| Compound | Space group | System | Method | Result |
|---|---|---|---|---|
| HfTaNb2C4 | P4mm | neutral V_Nb (site 1 of 2), 32-site supercell, all Δμ = 0 relative to the elemental phases | PET-MAD-S 1.6 (machine-learned potential) | ΔE_f 4.95 eV |
| SnGeSc4Te8 | C222 | - | WC | mean atomic volume 29.3 A^3/atom |
| (11-20) Ca2NBr surface | R-3m | 5.5-Å-thick slab | PBE+D3 | E_vac − E_CBM 2.28 eV |
| TaNbN2 | P-6m2 | - | DFT-r2SCAN | electronic DOS in a window of about ±0.4 eV centered on the Fermi energy 0.070 states/eV per atom |